DFT results

At the one-shot HSE06 on r²SCAN+rVV10 orbitals and geometries level, a free-standing (111) film of 8 cation layers cut from cubic (Fm-3m) HfO2 (bare, held to its symmetry) (remark: not checked against measurements; keeps its phase only while its symmetry is held; the k-mesh can miss a band edge) shows an IP (average of both sides) of 7.92 eV, an electron affinity χ (two-surface average) of 2.37 eV and a calculated band gap Eg (counting any surface states) of 5.5 eV.

According to rev-vdW-DF2, BH2 adsorbed on Ir(111) precovered with 7.8 F per nm² (1.03 nm² cell) (remark: this method missed its lab check on clean surfaces) has an energy of formation from BH3(g) and H2(g) of -2.27 eV and an adsorption energy penalty vs. the clean surface (positive = weaker binding) of 0.01 eV.

At the transition-state theory on CCSD(T)//PBE0-D3(BJ) level, the gas-phase reaction SnBr4 + NH3 → SnBr3(NH2) + HBr (remark: not checked against measurements; the saddle lies below the separated products; the barrier from the reactants' complex may be much higher) shows a base-10 logarithm of the per-molecule reaction rate in s⁻¹ at 200 °C and p(co-reactant) = 100 Pa of -4.7, a base-10 logarithm of the per-molecule reaction rate in s⁻¹ at 300 °C and p(co-reactant) = 100 Pa of -3.3 and a base-10 logarithm of the per-molecule reaction rate in s⁻¹ at 400 °C and p(co-reactant) = 100 Pa of -2.3.

According to DFT (r2SCAN), an O atom (bonded to 1 In and 3 Zn; 3.26 Å from the defect) at an O vacancy (charge +2; the missing O was bonded to 1 In, 1 Ga and 2 Zn; nearest metals In at 2.4 Å, Zn at 2.4 Å, Ga at 2.6 Å, Zn at 3.0 Å and Zn at 3.2 Å) in InGaZnO4 quenched into the amorphous state at 270 K ps⁻¹ (remark: not checked against measurements; a learned potential made the glass; without the cell's charged background, about 0.2 eV higher per unit of positive charge; with the core hole its sign may differ) has an O 1s XPS binding energy shift (initial-state approximation) referenced to the mean of all O sites in the defect-free film of 0.06 eV and a defect-induced initial-state shift in the O 1s binding energy of the same atom of -0.25 eV.

At the transition-state theory on optB88-vdW//r²SCAN+rVV10 level, the reaction [C6H13S]* + Ru(EtCp)2 → EtCp* + [C6H13S]Ru(EtCp) (Ru(EtCp)2 = bis(ethylcyclopentadienyl)ruthenium) at a full inhibitor layer of hexanethiol (bound by HexSH → C6H13S* + ½ H2; 6.1 per nm²) on bare Cu(111) (1.48 nm² cell, gas at 10 Pa) (remark: not checked against measurements; a structure isn't fully relaxed; an inhibitor lifts off the surface, over an unknown barrier; from a constrained structure, not a true saddle; its electronic state is in doubt; with estimated vibrations) shows a log k (base 10, k in s⁻¹) for the surface reaction from the adsorbed state at 250 °C of -47.8.

At the r²SCAN+rVV10 level, a single W adatom on Re(1 ML, pseudomorphic)/Ru(0001) (remark: the added element's arrangement is assumed) shows a shortest distance to an Re atom at the most stable adsorption site of 2.43 Å, a had at the global-minimum site (zero at the clean surface's outermost atom) of 1.87 Å, a QTAIM (Bader) charge at the minimum-energy site of 0.25 e, an abs(ms) of the adatom from Hirshfeld partitioning, lowest-energy adsorption site of 0.00 Bohr magnetons and a hcp−fcc hollow-site energy difference of -0.455 eV.

According to HSE06-D3(BJ)//r²SCAN+rVV10 with a ωB97M-V cluster correction, the etch step (*Ge)SiF3 + *Ge-F → *Ge + *Ge + SiF4(g) (SiF4 leaving, with a neighbour's F; once the site has reacted with 2 F2; Ge in place of two of the site's Si neighbours) on Si(100)-(2×1), with one F on each dimer atom (1.18 nm² cell) (remark: r2SCAN+rVV10 missed its lab check on desorption) has a reaction energy with the separated products as the final state of 0.08 eV and an energy change on desorption of the gaseous product of 0.37 eV.

At the optB88-vdW//rev-vdW-DF2 level, Al(CH3)Cl* → Al(CH3)* + Cl* on Mo(111) (remark: this method puts whole depositions too far uphill) shows a reaction energy E_rxn, non-interacting separate adsorbates of -0.18 eV.

At the RPA@PBEsol//r²SCAN+rVV10 level, TiCl4 adsorbed on bare TiN(100) (coverage 0.86 per nm², intact) (remark: not checked against measurements) shows an adsorption energy (negative if bound) of -4.17 eV.

At the r²SCAN ΔSCF on r²SCAN+rVV10 geometries level, an O atom (in C2H6AlO3; bonded to O and C; accepting an H bond from O) of the adsorbed product of the step O-AlMe2* + O3 → O-AlMe(CH2-OOOH)* (earlier: AlMe3 monomer binds at O-H and loses Me as CH4) on α-cristobalite SiO2(101) with 4.9 single silanols per nm² (coverage 0.61 per nm²) (remark: not checked against measurements; the product may have lower forms) shows an O 1s core-level shift with respect to O bound to another O in gaseous O3 of -2.59 eV, an initial-state contribution to the O 1s core-level shift relative to O bonded to O in gas-phase O3 of -1.00 eV and a final-state contribution to the O 1s core-level shift relative to O bonded to O in gas-phase O3 of -1.59 eV.

According to scalar-relativistic r²SCAN, an isolated pair of neutral Mg and Te atoms (lowest electronic state found, positive if the Te end is positive) has a dipole moment at R = 0.6 Å of 3.77 D, a dipole moment at R = 0.7 Å of 1.41 D, a dipole moment at R = 0.8 Å of 0.37 D, a dipole moment at R = 0.9 Å of -0.38 D, a dipole moment at R = 1 Å of -0.93 D and a dipole moment at R = 1.1 Å of -1.32 D.

According to rev-vdW-DF2, an adlayer of atomic Ni on Ni-terminated δ-Ni2Si(100) (axes b < a < c) (surface cell area 1.05 nm²) (remark: the surface itself rearranges; lies above a mixture of thinner and denser layers in rev-vdW-DF2) has a surface work function at 19.1 adsorbates/nm² of 4.98 eV and an average QTAIM (Bader) charge per adsorbate at 19.1 nm⁻² of -0.09 e.

According to DFT (r2SCAN), the Ni_Ti defect in titanium diboride [No. 191] (rich limits from the elemental reference phases or the onset of spontaneous vacancy formation, neglecting secondary compound phases) (remark: not checked against measurements; may not be converged with the cell's size) has a Ni impurity formation energy in the Ti-rich limit, referenced to bulk Ni of 4.73 eV and a Ni impurity formation energy in the B-rich limit, referenced to bulk Ni of 1.37 eV.

At the DFT (r2SCAN) level, an O atom (bonded to 1 In and 2 Ga; 2.87 Å from the defect) at an O vacancy holding one H (charge -1; as H on metal; the missing O was bonded to 1 In and 2 Ga; nearest metals In at 1.6 Å, Ga at 1.7 Å, Ga at 2.0 Å, Zn at 3.4 Å and In at 3.8 Å) in amorphous InGaZnO_x (In/Ga/Zn molar ratio 1/2/1) (remark: not checked against measurements; a learned potential made the glass; metals trap two of the electrons, and in HSE06 such forms are almost never as stable as charge +1; without the cell's charged background, about 0.2 eV higher per unit of positive charge; with the core hole its sign may differ) shows an O 1s XPS binding energy shift (initial-state approximation) referenced to the mean of all O sites in the defect-free film of -0.41 eV and a defect-induced initial-state shift in the O 1s binding energy of the same atom of 0.02 eV.

According to optB88-vdW//r²SCAN+rVV10, MoCl5 adsorbed on a full inhibitor layer of HCOOH (bound by HCOOH → CHO2* + ½ H2; 7.4 per nm²) on clean (110) surface of tungsten (1.48 nm² supercell) (remark: not checked against measurements) has an E_ads of the molecule (negative = bound) of -1.89 eV.

According to r²SCAN+rVV10, Zn-Zr co-doped wurtzite AlN with 12.5% Zn and 12.5% Zr on the cation sites (zero stress, one Al36Zn6Zr6N48 special quasirandom structure (SQS)) has a ρ of 4.020 g/cm3, an effective IR-active phonon frequency for E ⊥ c of 604 cm⁻¹ and an effective polar phonon frequency along c of 464 cm⁻¹.

According to hybrid DFT (HSE06), C on N's site next to interstitial H in β-Si3N4 [P63/m] (charge -1, spin 1/2, on the N site with 3 Si at a mean 1.74 Å, about Cs symmetry, nucleus: N with 3 Si at 1.71 to 1.74 Å, 1.74 Å from the atom with the most spin, mean of 2 alike, the lower in isotropic coupling's size of 2 such) (remark: this charge is never the stable one) has a ¹⁴N Fermi contact hyperfine constant of 13.6 MHz, a dipolar hyperfine coupling T of ¹⁴N (A∥ = A_iso + 2T) of 1.12 MHz, a quadrupolar coupling constant CQ for nitrogen-14 of -2.35 MHz, an asymmetry parameter η of 0.09, a spin-up minus spin-down electron count in the atom's Voronoi cell of 0.042 electrons and a Ns↑ − Ns↓ in the atom's PAW sphere of 0.004 electrons.

At the RPBE on rescaled rev-vdW-DF2 geometries level, the Al3Sc(111) slab with one Rh atom substituted at the Sc site 2.6 Å below its Al/Sc-terminated surface (remark: the same calculation in rev-vdW-DF2 missed its lab check on pure metals) shows a substitutional formation energy E_form (Rh supplied by solid rhodium, Sc removed to solid scandium) of 0.24 eV and a ΔE_seg (this site minus the equivalent site at 4.9 Å depth) of -0.56 eV.

At the DFT (r2SCAN) level, Cu on Ti's site in cubic SrTiO3 [Pm-3m] (remark: this charge state isn't settled) shows a Bader charge on Cu for defect charge state q = +1 of 1.56 e.

According to HISS, the Ga_P defect in zinc-blende indium phosphide [No. 216] (net spin moment: 0 μB for charge +4, 1 μB for charge +3, metastable defect configuration for charge +3) (remark: it has rearranged away from the named sites; one charge is never the lowest (negative U); such barriers missed their lab check, and real ones can be far lower) has a height of the crossing point above the initial-state minimum in the configuration coordinate diagram, hole capture at q = +3 of 0.01 eV and a Marcus barrier for hole capture in charge state +3 of 0.04 eV.

At the transition-state theory on optB88-vdW//r²SCAN+rVV10 level, tetrakis(dimethylamido)hafnium adsorbed on a full inhibitor layer of acetic acid (bound by AcOH + OH* → C2H3O2* + H2O; 5.4 per nm²) on non-crystalline Al2O3 with 7.2 surface OH groups per square nanometer (1.11 nm² supercell) (remark: not checked against measurements; one patch of a glass that a learned potential made; the reference layer relaxed to a lower form; the slab has a lower form; with estimated vibrations) shows a log10 k_des (k_des in s⁻¹) for desorption of the intact molecule at 150 °C of 8.9 and a log10 k_des (k_des in s⁻¹) for desorption of the intact molecule at 250 °C of 11.5.

According to scalar-relativistic PBE0, an isolated system of one neutral rubidium atom and one neutral antimony atom (lowest-energy electronic solution found, classical scattering integral over the repulsive part of the pair potential, energy as ECM) (remark: not checked against measurements) has a σm at 100 eV of 5.47 Å², a σm at 300 eV of 3.34 Å², a σm at 1000 eV of 1.83 Å² and a σm at 3000 eV of 0.961 Å².

At the DFT (r2SCAN) level, the C-C pair (interstitial C) in Rh [Fm-3m] (108-site supercell, 4.67 Å apart, sharing no host neighbours, each C beside 6 Rh) shows a V_rel(pair) − ΣV_rel(isolated defects) of -0.1 Å3, a greatest distance moved by a host atom of 0.11 Å, a q_Bader(C) of -0.55 e and a nearest C–Rh separation of 1.99 Å.

At the r²SCAN+rVV10 level, Pt(MeCp)Me3 adsorbed on bare anatase TiO2(101) (adsorbed without dissociation, 0.86/nm²) shows an adsorbate charge state from Bader charge analysis (net charge, electron gain negative) of 0.05 e and a VL shift upon adsorption of -0.65 eV.

At the rev-vdW-DF2 level, the surface reaction SiF2_ads → SiF_ads + F_ads on CoSi(100), Co/Si termination (remark: this method missed its lab check) shows an activation barrier relative to the adsorbed reactant of 0.72 eV and a saddle-point energy with respect to the gaseous reactant of -1.42 eV.

According to DFT (PBEsol), polar orthorhombic HfO2 with Zr substituting for 75% of the cations (zero stress, one Zr24Hf8O64 special quasirandom structure (SQS)) (remark: not checked against measurements) has a mean electronic dielectric constant of 5.43.

According to LAK on r²SCAN geometries, an O atom (bonded to 1 In and 3 Zn at 1.91 to 2.29 Å) in amorphous In-Ga-Zn oxide (In:Ga:Zn = 5:1:6) (defect-free, quenched sample 2) (remark: such values missed their lab check; a learned potential made the glass) has a ¹⁷O QCC (C_Q) of 3.29 MHz.

According to HSE06 ΔSCF on r²SCAN geometries, a Ga atom (neighbours O at 1.89, 1.91, 1.95, 1.95 and 1.99 Å; nearest metal In at 2.98 Å) in amorphous In-Ga-Zn oxide (In:Ga:Zn = 10:1:1) (defect-free, quenched sample 2) (remark: not checked against measurements; a learned potential made the glass) has a Ga 2p core-level binding energy shift relative to the Ga average in the defect-free film of -0.02 eV.

According to DFT (PBEsol), the P_i defect in niobium [No. 229] (remark: not checked against measurements) has a formation energy relative to the most stable P site of 1.12 eV.

At the r²SCAN+rVV10 + harmonic transition-state theory on rescaled r²SCAN geometries and vibrations level, interstitial F diffusion in nickel monoaluminide [No. 221] (remark: not checked against measurements; most of the impurity would be trapped at vacancies, so a measured diffusivity would be lower) shows a log10 of the diffusion coefficient in m²/s at 100 °C of -11.7, a log10 of the diffusion coefficient in m²/s at 400 °C of -9.7, a log10 of the diffusion coefficient in m²/s at 800 °C of -8.7, an activation energy for diffusion from the Arrhenius slope at 400 °C of 0.34 eV and a log10 of the diffusion pre-exponential factor D0 (m²/s) at 400 °C of -7.1.

At the r²SCAN-D4/SMD//B3LYP-D4 level, the aqueous oxidation of the Si-H bond of Si(NH2)3-H (a cluster model of hydrogen-rich nitride or polysilazane) by H2O2 (3 further explicit waters, etchant at 1 mol/L, multistep oxidation) (remark: this method missed its lab check; the change with temperature is unreliable; probably overstates the barrier, as another protonated group would leave first) shows a base-10 logarithm of the per-bond Eyring rate in s⁻¹ at 80 °C and an etchant concentration of 1 mol L⁻¹ of 4.0.

At the ωB97M-V/SMD//B3LYP-D4 level, Si–C scission (cluster: Si(OSiH3)3-CH3, model for: low-k OSG, etchant: HF, solvent: water) (associative alternative to the lowest reaction path identified, at 1 M etchant with 3 more explicit waters) (remark: this method missed its lab check) shows a ΔG‡ at 25 °C (maximum rise in G from the reactants or any prior minimum) of 178.1 kJ mol⁻¹.